With PBEsol on r²SCAN geometries, we obtain for one impact of a neutral 25 eV Ar atom on Si(111) with one CH3 on each top-layer Si atom (incident along the normal, on a line that passes 1.03 Å from H 2.3 Å above the top and 1.30 Å from H 2.3 Å above the top, slab at 0 K) (remark: not checked against measurements; a longer run might end differently; one trajectory, not a mean) a lasting energy change (of the relaxed slab holding the Ar and whatever left it, at rest, over the untouched slab and the free projectile) of 5.88 eV.